DFT results

Q: What does ωB97M-V//r²SCAN+rVV10 give for SO2 on Si(100)-(2×1) with each dimer atom capped by a single H (adsorbed as the whole molecule, 0.85 per square nanometre) (remark: not checked against measurements; at best metastable, as a reacted form is lower in r2SCAN+rVV10)?
A: The adsorption energy (negative if bound) is -0.25 eV.

Q: What does ωB97M-V//r²SCAN+rVV10 give for CrO2Cl2 adsorbed on hydroxylated α-cristobalite SiO2(101) with 4.9 single Si–OH groups per nm² (adsorbed as the whole molecule, 0.61 per square nanometre) (remark: the same calculation in r2SCAN+rVV10 missed its lab check)?
A: The adsorption energy (negative if bound) is -0.43 eV.

Task: estimate the rev-vdW-DF2//r²SCAN+rVV10 result for Zr(NMe2)4 adsorbed on Si0.5Ge0.5(100), with OH on each dimer's Si and H on its Ge, on alternate sides of the row (adsorbed as the whole molecule, 0.82 per square nanometre) (remark: not checked against measurements; one random arrangement of the alloy; at best metastable, as a reacted form is lower in r2SCAN+rVV10).
Answer: adsorption energy (negative if bound) -1.10 eV

Task: estimate the RPA+rSE@PBEsol//r²SCAN+rVV10 result for HfCl4 on GaN(0001) where each top Ga atom carries either OH (three in four) or H2O (one in four) (adsorbed as the whole molecule, 0.95 per square nanometre) (remark: not checked against measurements; the slab has an unscreened polarization field; the surface is metastable, as it has a lower form; a bond of the surface opens).
Answer: adsorption energy (negative if bound) -2.23 eV

Task: estimate the vdW-DF2 result for Ti(OiPr)4 adsorbed on bare TiN(100) (adsorbed as the whole molecule, 0.56 per square nanometre) (remark: the same calculation in r2SCAN+rVV10 missed its lab check).
Answer: adsorption energy (negative if bound) -3.25 eV

Q: What does rev-vdW-DF2 give for SiCl3F adsorbed on Si-terminated Mo5Si3(110) (remark: this method missed its lab check)?
A: The adsorption energy (negative if bound) is -0.38 eV and the formation energy (against HF(g), SiH4(g), HCl(g) and H2(g)) is -4.02 eV.

Q: What does rev-vdW-DF2//r²SCAN+rVV10 give for atomic O adsorbed on bare amorphous HfO2 (areal density of adsorbates: 0.84 nm⁻²) (remark: not checked against measurements; one small patch, and a learned potential made the glass)?
A: The adsorption energy (negative if bound) is -3.08 eV and the adsorption energy (against half a free O2 molecule) is 0.01 eV.

Task: estimate the HSE06-D3//r²SCAN+rVV10 result for Hf(NEt2)4 adsorbed on amorphous Al2O3 with 7.2 OH per nm² (adsorbed as the whole molecule, 0.45 per square nanometre) (remark: not checked against measurements; one small patch, and a learned potential made the glass; the surface is metastable, as it has a lower form; at best metastable, as a reacted form is lower in r2SCAN+rVV10).
Answer: adsorption energy (negative if bound) -1.51 eV

Q: What does r²SCAN+rVV10//rev-vdW-DF2 give for CH3 adsorbed on Mo(110) precovered with 5.3 CH3 per nm² (1.12 nm² cell) (remark: the same calculation in rev-vdW-DF2 missed its lab check on clean surfaces)?
A: The adsorption energy (negative if bound) is -1.81 eV and the change in adsorption energy from the clean surface (positive if weaker) is 0.84 eV.

Task: estimate the ωB97M-V//r²SCAN+rVV10 result for H2S adsorbed on bare β-Si3N4(10-10) (coverage 0.76 per nm², intact) (remark: not checked against measurements).
Answer: adsorption energy (negative if bound) -1.11 eV

Q: What does rev-vdW-DF2//r²SCAN+rVV10 give for OH adsorbed on monolayer MoS2 (freestanding) (adsorbed as the whole molecule, 0.72 per square nanometre) (remark: not checked against measurements)?
A: The adsorption energy (negative if bound) is -0.76 eV.

Task: estimate the RPBE-D3//r²SCAN+rVV10 result for SiH2Cl2 on fluorinated anatase TiO2(101), 5.2 terminal + 5.2 bridging F per nm² (adsorbed as the whole molecule, 0.86 per square nanometre) (remark: not checked against measurements).
Answer: adsorption energy (negative if bound) -0.33 eV